formula, space group, case, functional, remark, surface energy [J/m²]
Sr2Pt2In, #15, "(010) surface plane, 11.9 Å thin film", r2SCAN+SOC, doubtful: it includes the strain energy of another functional's geometry, 1.02
Pd6CuAs, #139, "(100) surface plane, 8.1 Å thin film", HSE06, doubtful: it includes the strain energy of another functional's geometry, 1.23
Cd5S3Se2, #44, "(100) surface plane, 8.4 Å thin film", PET-OMAD-S+D3(BJ) (machine-learned potential), -, 0.60
Li2MgTiO4, #119, "(100) surface plane, 4.0 Å thin film", MACE-MPA-0 (machine-learned potential), -, 0.52
In2Au2Sn, #11, "(010) surface plane, 4.7 Å thin film", BEEF-vdW, doubtful: it includes the strain energy of another functional's geometry, 0.44
ferruccite (NaBF4), Cmcm, "(100) surface, 6.8 Å film", PBEsol, -, 0.10
MgSbSe2I, #12, "(010) surface plane, 4.0 Å thin film", LDA, doubtful: it includes the strain energy of another functional's geometry, 0.38
Ti2TaNbO8, Immm, "(001) surface, 10.1 Å film", PBEsol, -, 0.61
VW8, #139, "(100) surface plane, 18.8 Å thin film", optB88-vdW, doubtful: it includes the strain energy of another functional's geometry, 4.19
Au5Sn4, I4/m, "(001) surface, 6.1 Å film", PET-OMat-S (machine-learned potential), -, 0.33
CoMoAs2, #194, "(10-10) surface plane, 14.8 Å thin film", r2SCAN+rVV10, doubtful: it includes the strain energy of another functional's geometry, 1.97
CaAu2GaAl, #129, "(100) surface plane, 6.5 Å thin film", rev-vdW-DF2, doubtful: it includes the strain energy of another functional's geometry, 1.06